Computed values

## MnB2 [P6/mmm]
DFT (PBEsol) results
magnetic moment per atom: 0.0 μB per atom
lab value: saturation moment per atom = 0.0833 μB (AlB2 type, bulk magnetic measurements)

## orthorhombic BeSiN2 [Pna21]
r2SCAN, quasi-harmonic to first order results
α_V/3 at 300 K (r2SCAN): 3.5 ppm/°C
mean α_L (r²SCAN, 300–1000 K): 5.9 ppm/°C
average Grüneisen parameter at 300 K (r2SCAN): 0.95
isochoric temperature derivative of pressure at 300 K from r2SCAN: 2.39 MPa/K

## CsCO2N4 [P-1]
r2SCAN meta-GGA results
compression modulus: 20 GPa

## beta-Ca2SiO4 [P21/c]
r2SCAN0 results
calculated minimum direct band gap: 7.93 eV
mass per unit volume: 3.37 g/cm³
energy relative to the most stable decomposition products: 16 meV per atom
lab value: density = 3.28 g/cm³ (monoclinic (belite))

## triclinic K2Ca4Si8O21 [P-1, No. 2]
diffusion Monte Carlo on cohesion (with LDA's fixed nodes) results
DMC cohesive energy: 6.16 eV/atom

## triclinic BiV5O10 [P1, No. 1]
r2SCAN+U results
V/N: 11 Å^3/atom

## hexagonal Sr3AsP2 [P-62m, No. 189]
r2SCAN meta-GGA results
ΔH_f: -1.3 eV/atom

## tetragonal AgHg2AlS4 [I-42m, No. 121]
r2SCAN meta-GGA results
mass fraction released as S in the first step: 9.7 %

## tetragonal Cu2GaAlS4 [I-4, No. 82]
HSE06 hybrid DFT results
magnetic moment per atom: 0.0 μB per atom

## monoclinic Na3Mg(CO3)(PO4) [P21/m, No. 11]
r2SCAN+U results
compression modulus: 69 GPa

## orthorhombic BiSc6S4 [Cmcm, No. 63], (130) slab
r2SCAN meta-GGA results
surface energy per unit area: 0.7 J/m²

## K2LiInAs2 [Cmce]
r2SCAN+rVV10 results
calculated band gap: 1.2 eV

## murchisite (Cr5S6) [P-31c, No. 163]
r2SCAN meta-GGA results
mass per unit volume: 4.11 g/cm³
energy relative to the most stable decomposition products: -2 meV per atom
cohesive energy E_c: 4.17 eV/atom
DOS(E_F): 0.49 per eV per atom
lab value: density = 4.26 g/cm³ (trigonal)

## cubic Ge3SiTe4 [Pm-3m, No. 221], (310) slab
r2SCAN+rVV10 results
surface energy per unit area: 0.4 J/m²

## YCo2Si2 [I4/mmm]
r2SCAN meta-GGA results
magnetic moment per atom: 0.0 μB per atom

## orthorhombic Ti3NiC [Cmcm, No. 63], temperature: 300
Boltzmann equation in PET-MAD, on a structure that the potential relaxed and DFT didn't results
remark: without scattering by electrons; metallic, and in good metals electrons carry most of the heat; the lattice part leaves out scattering by electrons, so may be too high
κ_L along b at 300 K (BTE, MLIP): 8.52 W m-1 K-1
MLIP-based BTE lattice thermal conductivity along c at 300 K: 13.16 W m-1 K-1